Computed values

## silicon, Re at an interstitial site (Re_i), charge -1, spin 1, about Td symmetry, nucleus: Si with 4 Si at 2.35 to 2.36 Å, 5.94 Å from the atom with the most spin, mean of 12 alike
DD-PBE0 on HSE06 geometries results
remark: sensitive to the k-mesh
Voronoi atomic spin population ρ: 0.013 electrons